harmonic transition-state theory on r²SCAN+rVV10//rev-vdW-DF2 predicts that the reaction CH3CH2CH* → CH3CH2C* + H* on Si-terminated Mo3Si(110) (remark: the same calculation in rev-vdW-DF2 missed its lab check on barriers) has a log₁₀ of the forward rate constant kf (s⁻¹) at 200 °C of 8.9, a log₁₀ of the forward rate constant kf (s⁻¹) at 300 °C of 9.7, a log₁₀ of the forward rate constant kf (s⁻¹) at 400 °C of 10.2 and a log10 of the reverse rate constant in s⁻¹ at 300 °C, per site at unit coverages of 11.1.
r²SCAN+rVV10 on rescaled rev-vdW-DF2 geometries gives O in place of one Ru atom 4.4 Å below the Ru(10-11) surface (O relaxes off the site) (remark: the same calculation in rev-vdW-DF2 missed its lab check on pure metals) an E_f(O_Ru) referenced to H2O(g) − H2(g) and solid Ru of 3.87 eV.
r²SCAN with HSE06 band edges predicts that a F interstitial defect (F_{i}) in ferroelectric orthorhombic O2Zr (remark: a lower state may be missing; the guest may have taken a host atom's site; the host's gap may be too narrow; the carriers probably lie mostly on the host's atoms) has a trap level Et − Ev (-1/+1) of 1.73 eV and a trap depth Ec − Et (-1/+1) of 3.77 eV.
scalar-relativistic Hartree-Fock gives an isolated pair of neutral C and Ga atoms (lowest electronic state found, head-on collision, by centre-of-mass energy) (remark: not checked against measurements) a turning-point distance for a collision energy of 1000 eV of 0.3601 Å and a turning-point distance for a collision energy of 3000 eV of 0.2198 Å.
HISS gives a-InGaZnO (In:Ga:Zn = 1:2:1) with one O atom replaced by F (remark: a learned potential made the glass; not checked against measurements; the sites that gave a value needn't be typical) a σ(ΔE_rxn) over sites for filling V_O from ½F2 (q = 0 → +1, EF = EC) of 0.48 eV and a σ(ΔE_rxn) over sites for filling V_O from ½F2 (q = +2 → +1, EF = EC) of 0.44 eV.
transition-state theory on optB88-vdW//r²SCAN+rVV10 gives RuO4 adsorbed on a full inhibitor layer of benzenethiol (bound by PhSH + NH2* → C6H5S* + NH3; 3.4 per nm²), less one molecule per cell, on amorphous Si3N4 with 4.3×10¹⁴ cm⁻² NH2 and 4.3×10¹⁴ cm⁻² NH (1.16 nm² surface unit cell) (remark: not checked against measurements; one patch of a glass that a learned potential made; the slab has a lower form; with estimated vibrations) an Arrhenius activation energy of molecular desorption at 250 °C of 0.48 eV, a decadic logarithm of the molecular desorption rate constant in s⁻¹ at 150 °C of 9.7, a decadic logarithm of the molecular desorption rate constant in s⁻¹ at 250 °C of 10.8 and a decadic logarithm of the molecular desorption rate constant in s⁻¹ at 350 °C of 11.5.
scalar-relativistic ωB97M-V gives a two-atom system of uncharged Zr and I in free space (lowest state found, E(AB) − E(A) − E(B)) (remark: not checked against measurements) an E_int at R = 0.8 Å of 621.7 eV, an E_int at R = 0.9 Å of 395.4 eV, an E_int at R = 1 Å of 262.9 eV, an E_int at R = 1.1 Å of 179.0 eV, an E_int at R = 1.2 Å of 123.2 eV and an E_int at R = 1.3 Å of 85.42 eV.
HSE06+rVV10 on r²SCAN+rVV10 geometries gives one Ni atom on a free-standing h-BN monolayer with a four-atom vacancy (one B atom plus its three nearest neighbors removed) (as-landed position, N_sheet = 68 with PBC) an ε_HOMO relative to E_vac on the atom's side of -5.03 eV and a lowest unoccupied level relative to vacuum on the atom side of -1.94 eV.
DFT (PBEsol) predicts that the N–Ta complex (N_{S}–Ta_{Mo}) in 2H-MoS2 (space group P63/mmc) (2H polytype, lattice fixed to experiment, defect charge 0, point group Cs) has an average distance between the defect N atom and 2 neighboring Mo atoms of 1.992 Å.
rev-vdW-DF2 gives the band of the Si-O stretch of OH bonded to Si (mixed with the motion of the slab's own bonds; the higher in wavenumber of 2 such; 5 modes per cell) on α-quartz SiO2(10-10) with 7.6 vicinal silanols per nm² (1.3 nm² supercell) an average length of the bonds undergoing the stretching vibration of 1.630 Å.
B2GP-PLYP-D3(BJ)//ωB97X-D3(BJ) predicts that dissociative electron ionisation of an isolated MoClI molecule into MoI⁺, atomic chlorine and 2 outgoing electrons (remark: not checked against measurements) has a 0 K thermochemical threshold energy of 11.61 eV.
PBE0-D3(BJ)//ωB97X-D3(BJ) gives the gas-phase dissociative electron attachment e⁻ + SnMe(OMe) → Sn(OMe) + CH3⁻ (remark: not checked against measurements) a 0 K thermochemical threshold energy of 2.49 eV.